According to rev-vdW-DF2, the reaction Ru(cymene)(chd)* → Ru(cyclo[CH2CHCHCHCHCH])(cymene)* + H* on Ru(10-15) precovered with 5.9 CO per nm² (1.69 nm² cell, chd: 1,3-cyclohexadiene, cymene: p-cymene) (remark: this method missed its lab check on clean surfaces' barriers; an adsorbate's ring lies on the surface, and has nearly left its metal; the barrier may be too high, as the path starts above the reactants' lowest state) has an activation barrier relative to the adsorbed reactant of 0.37 eV.

At the rev-vdW-DF2 level, C<sub>2</sub>H<sub>2</sub>* dissociation to CHC* + H* at the (100) surface of iridium (remark: this method missed its lab check) shows an activation barrier relative to the adsorbed reactant of 0.94 eV and a transition-state energy referenced to the vapor-phase reactant of -2.77 eV.

At the r2SCAN+rVV10//rev-vdW-DF2 level, the reaction Rh(acac)(cod)* → Rh(cyclo[CCH2CH2CHCHCH2CH2CH])(acac)* + H* on Rh(211) precovered with 4.5 Si per nm² (1.78 nm² cell, acac: acetylacetonate, cod: 1,5-cyclooctadiene) (remark: the same calculation in rev-vdW-DF2 missed its lab check on clean surfaces' barriers; the slab's lower magnetic state isn't used) shows an activation barrier relative to the adsorbed reactant of 0.64 eV and a transition-state energy referenced to the vapor-phase reactant of -3.38 eV.

According to optB88-vdW//rev-vdW-DF2, the reaction HCOOH* → CHOH* + O* on Mo(110) precovered with 1.7 (CH3)3CN per nm² (1.75 nm² cell) (remark: the same calculation in rev-vdW-DF2 missed its lab check on clean surfaces' barriers) has an activation barrier relative to the adsorbed reactant of 0.39 eV and a reverse barrier height, E<sub>b</sub>,rev, from products at infinite separation on the surface of 1.55 eV.

According to rev-vdW-DF2, the reaction AlH2(EtCp)* → AlH(EtCp)* + H* on Al-terminated NiAl(100) (remark: this method missed its lab check; an adsorbate's ring lies on the surface, and has nearly left its metal) has an activation barrier relative to the adsorbed reactant of 0.66 eV.